Simulation summary

Within DFT-r2SCAN, MgPd6Pt in Fm-3m is found to have a bare plasma frequency ωpl of 5.69 eV, a Fermi-surface rms average of vF of 3.84 ×10⁵ m/s and a resistivity–mean free path product (ρλ) of 6.90 ×10⁻¹⁶ Ω m².